Computed values

With optB88-vdW on rev-vdW-DF2 geometries, we obtain for an ordered monolayer of the thiol C12H26S (R-SH → RS* + ½ H2, R = dodecyl) on pristine (100) face of ZrN (packing density 3.82 molecules/nm², 2 per supercell) (remark: not checked against measurements) a reaction energy per molecule (from the uncoated surface and the gas, negative if favourable) of -3.37 eV.
With rev-vdW-DF2, we obtain for S substituting for one Si atom at a depth of 5.4 Å in Sc-terminated ScSi(010) (lattice parameters c < a < b) (remark: this method missed its lab check on pure metals; run without spin, though it may be magnetic) a substitution energy (S taken from gaseous H2S minus H2, Si returned to solid Si) of -0.68 eV.